First-principles data

ScBN<sub>2</sub> [P-3m1], cell parameters taken from AlBN<sub>2</sub> by LDA (remark: doubtful) -> electronic DOS in a window of about ±0.2 eV centered on the Fermi energy 0.472 states/eV per atom
trigonal Pd3AgCoIn [No. 156] by GGA-PBEsol -> electronic DOS in a window of about ±0.2 eV centered on the Fermi energy 1.179 states/eV per atom, spin polarization near the Fermi level -69.14 %, maximum spin magnetic moment on a single atom 1.920 μ_B